| Crystal | Space group | System | Theory | Remark | Result |
|---|---|---|---|---|---|
| C15 PbAu2 | - | 197Au Mössbauer spectrum | r2SCAN | - | Au Mössbauer ΔEQ -2.25 mm/s; electric field gradient Vzz at Au -21.3 ×10²¹ V/m²; EFG asymmetry parameter η at the Au site 0.00 |
| Ca11Si4O18S | I4/mmm | free holes | HSE06+SOC | The holes are so heavy that they may hop rather than move in bands, which the calculation assumes | max. power factor/τ (T = 300 K) 5.7 ×10¹⁰ W/(m K² s); max. power factor/τ (T = 600 K) 5.2 ×10¹⁰ W/(m K² s); max. power factor/τ (T = 900 K) 6.7 ×10¹⁰ W/(m K² s) |
| VHf4N4 | I4/m | - | r²SCAN+SOC | - | magnetic anisotropy energy density 0.81 MJ/m³; magnetocrystalline anisotropy energy 0.56 meV per magnetic atom |
| Ga2RhCo | P4/mmm | - | r²SCAN+SOC | - | Co orbital magnetic moment (spin quantization axis along b) 0.037 μ_B |